DFT results

BeZnSi2As4 (I-4); r²SCAN; electric field gradient V_zz at Be: 0.053 ×10²¹ V/m²; Be quadrupolar asymmetry parameter η_Q: 0.00; absolute value of the nuclear quadrupole coupling constant of beryllium: 0.067 MHz; highest pure quadrupole resonance frequency of beryllium: 0.034 MHz; electric field gradient V_zz at Zn: 0.053 ×10²¹ V/m²; Zn quadrupolar asymmetry parameter η_Q: 0.00
La2Mg3Ag9 (C222); r²SCAN; electric field gradient V_zz at La: -2.37 ×10²¹ V/m²; La quadrupolar asymmetry parameter η_Q: 0.07; absolute value of the nuclear quadrupole coupling constant of lanthanum: 11.8 MHz; highest pure quadrupole resonance frequency of lanthanum: 2.53 MHz
cubic double perovskite Ba2CaReO6; r²SCAN; electric field gradient V_zz at Ba: 0.00 ×10²¹ V/m²; electric field gradient V_zz at Ca: 0.00 ×10²¹ V/m²; electric field gradient V_zz at Re: 0.00 ×10²¹ V/m²; electric field gradient V_zz at O: 1.20 ×10²¹ V/m²; O quadrupolar asymmetry parameter η_Q: 0.00; absolute value of the nuclear quadrupole coupling constant of oxygen: 0.744 MHz
Ac2Ag2In (Cmmm); r²SCAN; electric field gradient V_zz at Ac: -11.0 ×10²¹ V/m²; Ac quadrupolar asymmetry parameter η_Q: 0.28; electric field gradient V_zz at Ag: 11.5 ×10²¹ V/m²; Ag quadrupolar asymmetry parameter η_Q: 0.12; electric field gradient V_zz at In: 11.2 ×10²¹ V/m²; In quadrupolar asymmetry parameter η_Q: 0.59
Ca2Sc4As3O2 (I4/mmm); r²SCAN; electric field gradient V_zz at Ca: -1.87 ×10²¹ V/m²; Ca quadrupolar asymmetry parameter η_Q: 0.00; absolute value of the nuclear quadrupole coupling constant of calcium: 1.85 MHz; highest pure quadrupole resonance frequency of calcium: 0.396 MHz; electric field gradient V_zz at Sc: -4.77 ×10²¹ V/m²; Sc quadrupolar asymmetry parameter η_Q: 0.66
Ti4VN4 (I4/m); r²SCAN; electric field gradient V_zz at Ti: -1.21 ×10²¹ V/m²; Ti quadrupolar asymmetry parameter η_Q: 0.95; absolute value of the nuclear quadrupole coupling constant of titanium: 7.21 MHz; highest pure quadrupole resonance frequency of titanium: 1.39 MHz; electric field gradient V_zz at V: 1.47 ×10²¹ V/m²; V quadrupolar asymmetry parameter η_Q: 0.00
SrYCu2O5 (P4/mmm); r²SCAN; electric field gradient V_zz at Cu: -3.13 ×10²¹ V/m²; Cu quadrupolar asymmetry parameter η_Q: 0.00; absolute value of the nuclear quadrupole coupling constant of copper: 16.7 MHz; highest pure quadrupole resonance frequency of copper: 8.33 MHz
Ti4GeC2S (P-6m2); r²SCAN; electric field gradient V_zz at Ge: -21.8 ×10²¹ V/m²; Ge quadrupolar asymmetry parameter η_Q: 0.00; absolute value of the nuclear quadrupole coupling constant of germanium: 103 MHz; highest pure quadrupole resonance frequency of germanium: 17.2 MHz; electric field gradient V_zz at C: 0.27 ×10²¹ V/m²; C quadrupolar asymmetry parameter η_Q: 0.00
La4CuMn3O12 (P-1); r²SCAN+U; electric field gradient V_zz at Cu: -17.2 ×10²¹ V/m²; Cu quadrupolar asymmetry parameter η_Q: 0.90; absolute value of the nuclear quadrupole coupling constant of copper: 91.4 MHz; highest pure quadrupole resonance frequency of copper: 51.5 MHz
Ta2Ni3Rh3 (Pmmm); r²SCAN; electric field gradient V_zz at Ta: 1.72 ×10²¹ V/m²; Ta quadrupolar asymmetry parameter η_Q: 0.62; absolute value of the nuclear quadrupole coupling constant of tantalum: 132 MHz; highest pure quadrupole resonance frequency of tantalum: 27.0 MHz
K2Pb2USe6 (C2/m); r²SCAN+rVV10; electric field gradient V_zz at U: 5.67 ×10²¹ V/m²; U quadrupolar asymmetry parameter η_Q: 0.73
IrInSn2 (Cmcm); r²SCAN; electric field gradient V_zz at In: 23.3 ×10²¹ V/m²; In quadrupolar asymmetry parameter η_Q: 0.60; absolute value of the nuclear quadrupole coupling constant of indium: 436 MHz; highest pure quadrupole resonance frequency of indium: 70.4 MHz; electric field gradient V_zz at Sn: 8.79 ×10²¹ V/m²; Sn quadrupolar asymmetry parameter η_Q: 0.00
Sc3ZrRu4 (R-3m); r²SCAN; electric field gradient V_zz at Zr: 0.41 ×10²¹ V/m²; Zr quadrupolar asymmetry parameter η_Q: 0.00; absolute value of the nuclear quadrupole coupling constant of zirconium: 1.75 MHz; highest pure quadrupole resonance frequency of zirconium: 0.526 MHz
Bi3ScO6 (R-3); r²SCAN; electric field gradient V_zz at Bi: -34.2 ×10²¹ V/m²; Bi quadrupolar asymmetry parameter η_Q: 0.96; absolute value of the nuclear quadrupole coupling constant of bismuth: 349 MHz; highest pure quadrupole resonance frequency of bismuth: 53.5 MHz
Rb2YNp3O12 (P-1); r²SCAN+U; electric field gradient V_zz at Rb: 0.38 ×10²¹ V/m²; Rb quadrupolar asymmetry parameter η_Q: 0.65; absolute value of the nuclear quadrupole coupling constant of rubidium: 1.24 MHz; highest pure quadrupole resonance frequency of rubidium: 0.661 MHz; electric field gradient V_zz at Y: -4.31 ×10²¹ V/m²; Y quadrupolar asymmetry parameter η_Q: 0.56
YIrAl (Pnma); r²SCAN; electric field gradient V_zz at Y: 3.70 ×10²¹ V/m²; Y quadrupolar asymmetry parameter η_Q: 0.54; electric field gradient V_zz at Al: -1.41 ×10²¹ V/m²; Al quadrupolar asymmetry parameter η_Q: 0.26; absolute value of the nuclear quadrupole coupling constant of aluminum: 4.98 MHz; highest pure quadrupole resonance frequency of aluminum: 1.47 MHz
La4RuSn8 (Pmm2); r²SCAN; electric field gradient V_zz at Ru: -2.94 ×10²¹ V/m²; Ru quadrupolar asymmetry parameter η_Q: 0.22; absolute value of the nuclear quadrupole coupling constant of ruthenium: 32.7 MHz; highest pure quadrupole resonance frequency of ruthenium: 9.72 MHz
LaZrGa (P4/nmm); r²SCAN; electric field gradient V_zz at La: 6.75 ×10²¹ V/m²; La quadrupolar asymmetry parameter η_Q: 0.00; absolute value of the nuclear quadrupole coupling constant of lanthanum: 33.6 MHz; highest pure quadrupole resonance frequency of lanthanum: 7.21 MHz; electric field gradient V_zz at Zr: -0.76 ×10²¹ V/m²; Zr quadrupolar asymmetry parameter η_Q: 0.00
CsBa2SnS4Cl (P21/c); r²SCAN+rVV10; electric field gradient V_zz at Cs: -4.04 ×10²¹ V/m²; Cs quadrupolar asymmetry parameter η_Q: 0.82; absolute value of the nuclear quadrupole coupling constant of cesium: 0.335 MHz; highest pure quadrupole resonance frequency of cesium: 0.067 MHz; electric field gradient V_zz at Sn: -2.99 ×10²¹ V/m²; Sn quadrupolar asymmetry parameter η_Q: 0.75
wurtzite cobalt(II) oxide (P63mc); r²SCAN+U; electric field gradient V_zz at Co: -0.63 ×10²¹ V/m²; Co quadrupolar asymmetry parameter η_Q: 0.13; absolute value of the nuclear quadrupole coupling constant of cobalt: 6.36 MHz; highest pure quadrupole resonance frequency of cobalt: 1.36 MHz; electric field gradient V_zz at O: -0.16 ×10²¹ V/m²; O quadrupolar asymmetry parameter η_Q: 0.94
C2H4CdIN5 (P21/c); r²SCAN+rVV10; electric field gradient V_zz at Cd: 5.05 ×10²¹ V/m²; Cd quadrupolar asymmetry parameter η_Q: 0.91; electric field gradient V_zz at I: 38.5 ×10²¹ V/m²; I quadrupolar asymmetry parameter η_Q: 0.12; absolute value of the nuclear quadrupole coupling constant of iodine: 641 MHz; highest pure quadrupole resonance frequency of iodine: 192 MHz
CaNiRu (Imma); r²SCAN; electric field gradient V_zz at Ca: -1.34 ×10²¹ V/m²; Ca quadrupolar asymmetry parameter η_Q: 0.30; absolute value of the nuclear quadrupole coupling constant of calcium: 1.33 MHz; highest pure quadrupole resonance frequency of calcium: 0.282 MHz; electric field gradient V_zz at Ni: -4.23 ×10²¹ V/m²; Ni quadrupolar asymmetry parameter η_Q: 0.70
CaCu4Ge (F-43m); r²SCAN; electric field gradient V_zz at Ca: 0.00 ×10²¹ V/m²; electric field gradient V_zz at Cu: -6.07 ×10²¹ V/m²; Cu quadrupolar asymmetry parameter η_Q: 0.00; absolute value of the nuclear quadrupole coupling constant of copper: 32.3 MHz; highest pure quadrupole resonance frequency of copper: 16.1 MHz; electric field gradient V_zz at Ge: 0.00 ×10²¹ V/m²
LaNb2O6 (C2/m); r²SCAN; electric field gradient V_zz at La: 23.9 ×10²¹ V/m²; La quadrupolar asymmetry parameter η_Q: 0.06; absolute value of the nuclear quadrupole coupling constant of lanthanum: 119 MHz; highest pure quadrupole resonance frequency of lanthanum: 25.5 MHz; electric field gradient V_zz at Nb: -4.66 ×10²¹ V/m²; Nb quadrupolar asymmetry parameter η_Q: 0.81
Pu2H3Cl (P-3m1); r²SCAN; electric field gradient V_zz at Cl: 1.18 ×10²¹ V/m²; Cl quadrupolar asymmetry parameter η_Q: 0.00; absolute value of the nuclear quadrupole coupling constant of chlorine: 2.34 MHz; highest pure quadrupole resonance frequency of chlorine: 1.17 MHz
BaCoAl4Si2 (P4/mmm); r²SCAN; electric field gradient V_zz at Ba: 4.75 ×10²¹ V/m²; Ba quadrupolar asymmetry parameter η_Q: 0.00; absolute value of the nuclear quadrupole coupling constant of barium: 27.1 MHz; highest pure quadrupole resonance frequency of barium: 13.5 MHz; electric field gradient V_zz at Co: -2.19 ×10²¹ V/m²; Co quadrupolar asymmetry parameter η_Q: 0.00
PdVTe4 (Cm); r²SCAN+rVV10; electric field gradient V_zz at Pd: 0.74 ×10²¹ V/m²; Pd quadrupolar asymmetry parameter η_Q: 0.82; absolute value of the nuclear quadrupole coupling constant of palladium: 11.8 MHz; highest pure quadrupole resonance frequency of palladium: 3.20 MHz; electric field gradient V_zz at V: 2.92 ×10²¹ V/m²; V quadrupolar asymmetry parameter η_Q: 0.13
Hf4SnGe (P4/mcc); r²SCAN; electric field gradient V_zz at Hf: 5.46 ×10²¹ V/m²; Hf quadrupolar asymmetry parameter η_Q: 0.72; absolute value of the nuclear quadrupole coupling constant of hafnium: 445 MHz; highest pure quadrupole resonance frequency of hafnium: 90.0 MHz; electric field gradient V_zz at Sn: 16.7 ×10²¹ V/m²; Sn quadrupolar asymmetry parameter η_Q: 0.00
ZrRh4Zn2Sn (P4/mmm); r²SCAN; electric field gradient V_zz at Zr: 1.50 ×10²¹ V/m²; Zr quadrupolar asymmetry parameter η_Q: 0.00; absolute value of the nuclear quadrupole coupling constant of zirconium: 6.39 MHz; highest pure quadrupole resonance frequency of zirconium: 1.92 MHz; electric field gradient V_zz at Rh: -3.55 ×10²¹ V/m²; Rh quadrupolar asymmetry parameter η_Q: 0.07
Bi14O20(SeO4) (P1); r²SCAN; electric field gradient V_zz at Se: -1.31 ×10²¹ V/m²; Se quadrupolar asymmetry parameter η_Q: 0.36
Ca3Rh2Cu (P4/mmm); r²SCAN; electric field gradient V_zz at Rh: 2.52 ×10²¹ V/m²; Rh quadrupolar asymmetry parameter η_Q: 0.00; electric field gradient V_zz at Cu: -0.90 ×10²¹ V/m²; Cu quadrupolar asymmetry parameter η_Q: 0.00; absolute value of the nuclear quadrupole coupling constant of copper: 4.79 MHz; highest pure quadrupole resonance frequency of copper: 2.39 MHz
YAgSeS (R-3m); r²SCAN; electric field gradient V_zz at Ag: -1.60 ×10²¹ V/m²; Ag quadrupolar asymmetry parameter η_Q: 0.00; electric field gradient V_zz at Y: 4.43 ×10²¹ V/m²; Y quadrupolar asymmetry parameter η_Q: 0.00; electric field gradient V_zz at Se: 3.29 ×10²¹ V/m²; Se quadrupolar asymmetry parameter η_Q: 0.00